LDA predicts that half-Heusler BiHfIr has a lowest zone-centre optic mode frequency (negative when imaginary) of 141.8 1/cm.
HSE06 predicts that AgIn4Ni in P4/mmm, no. 123 (under 6 GPa) has a lowest zone-centre optic mode frequency (negative when imaginary) of 83.59 1/cm.
PET-MAD-S 1.6 (machine-learned potential) gives Cd4SeTe4Zn in I-4m2, no. 119 (-2.25% biaxial strain parallel to (001), zero out-of-plane strain) a lowest zone-centre optic mode frequency (negative when imaginary) of 27.48 1/cm.
PET-OMAD-S (machine-learned potential) predicts that Ba2Bi4Mg2Sr in C2/m, no. 12 has a lowest zone-centre optic mode frequency (negative when imaginary) of 39.81 1/cm.
PBEsol gives Cu4HfZn in F-43m, no. 216 a lowest zone-centre optic mode frequency (negative when imaginary) of 97.04 1/cm.
PBEsol predicts that CdHg5S2Se4 in P1, no. 1 (biaxial ε∥ = -0.5%, (001) plane) has a lowest zone-centre optic mode frequency (negative when imaginary) of 21.21 1/cm.
HSE06 predicts that GdSnC in P4/nmm (remark: doubtful: it relaxed to a cell whose proportions differ from the given one's by over 8%) has a lowest zone-centre optic mode frequency (negative when imaginary) of -200.2 1/cm.
PET-OMat-S (machine-learned potential) gives Al2Ga4InSb7 in R3m, no. 160 a lowest zone-centre optic mode frequency (negative when imaginary) of 24.12 1/cm, a direction-averaged lattice contribution to the thermal conductivity at 300 K of 10.86 W/m-K, a basal-plane (⊥ c) lattice thermal conductivity at T = 300 K of 12.13 W/m-K, a lattice thermal conductivity κL along c at 300 K of 8.323 W/m-K and an isotopically pure lattice thermal conductivity κ_pure at 300 K, averaged over x, y and z of 10.98 W/m-K.